Calculated properties

1. O_ad on CoSi2(110) (mixed Co/Si termination), most favorable site of the most weakly adsorbed atom at a surface coverage of 9.9 O atoms per nm² (8 per supercell), the rest left on the surface: rev-vdW-DF2 height of O above the clean surface's top atoms 1.30 Å, distance from O to the nearest Si 1.68 Å, distance from O to the nearest other O of the layer 2.67 Å, Bader charge of O -1.56 e
2. surface-bound atomic oxygen on iridium (111), most favorable site of the most weakly adsorbed atom at a surface coverage of 15.5 O atoms per nm² (9 per supercell), the rest left on the surface: rev-vdW-DF2 (remark: metastable, as a structure with a displaced host atom lies lower) height of O above the clean surface's top atoms 1.36 Å, distance from O to the nearest Ir 2.03 Å, distance from O to the nearest other O of the layer 2.73 Å
3. adsorbed O on the stepped (10-15) face of Ru, most favorable site of the most weakly adsorbed atom at a surface coverage of 14.8 O atoms per nm² (15 per supercell), the rest left on the surface: rev-vdW-DF2 height of O above the clean surface's top atoms 0.78 Å, distance from O to the nearest Ru 1.95 Å, distance from O to the nearest other O of the layer 2.71 Å, Bader charge of O -0.70 e